Q: What does r²SCAN ΔSCF on r²SCAN+rVV10 geometries give for a surface Rh atom (bonded to H and 9 Rh, and to B of the adsorbate; 0.1 Å above the adsorbate-free surface's top heavy atom; one of 2 alike) beside reacted B2H6 (split into B2H5 (on Rh) and H (on Rh)) on clean Rh(111) (coverage 1.01 per nm²) (remark: its lab check passed, but had no case like this; other products may be lower)?
A: The Fermi-referenced Rh 3d5/2 XPS binding energy calibrated to a single measured peak is 307.33 eV, the Rh 3d5/2 chemical shift referenced to the substrate's own Rh 3d5/2 line is 0.11 eV, the initial-state component of the Rh 3d5/2 binding energy shift with respect to the substrate line is -0.14 eV and the final-state term of ΔEB(Rh 3d5/2) relative to the substrate peak is 0.25 eV.